DFT results

Within RPBE at r²SCAN's lattice, a defect pair of substitutional B and substitutional Te in diamond cubic Si (space group Fd-3m) (charge 0, Cs but nearly C3v symmetry, local vibrational mode: the 2nd highest of 2) is found to have a vibrational wavenumber in the harmonic approximation using a cell with 64 sites and a single k point of 623 cm-1.

Within rev-vdW-DF2, the band of the antisymmetric C-H stretch of CH3 bonded to N (the 2nd highest in wavenumber of 3 such; one mode per cell) at the reacting site after the step O-H* + Mo(NtBu)2(NMe2)2 → O-Mo(NtBu)2(NMe2)* + HNMe2 on low-cristobalite SiO2(101) (single-silanol coverage: 4.9 nm⁻²) (lateral cell size 1.6 nm²) (remark: such values missed their lab check in r2SCAN+rVV10; the product may have lower forms) is found to have a harmonic frequency of 3001 cm-1.